gas-phase ion-pair formation e⁻ + BCl(NMe2) → B(NMe2)⁺ + Cl⁻ + e⁻ by CCSD(T)//ωB97X-D3(BJ) (remark: not checked against measurements) -> 0 K thermochemical threshold energy 8.54 eV
gas-phase dissociative ionization e⁻ + MoCp → Mo + Cp⁺ + 2 e⁻ by B2GP-PLYP-D3(BJ)//ωB97X-D3(BJ) (remark: not checked against measurements) -> 0 K thermochemical threshold energy 10.67 eV